DFT results

LDA gives cubic Ag<sub>4</sub>SO (space group P-43m, cubic) an energy of mixing ΔE<sub>mix</sub> (reference states: Ag<sub>2</sub>O and Ag<sub>2</sub>S, both in space group Pn-3m) of -16.86 meV per atom.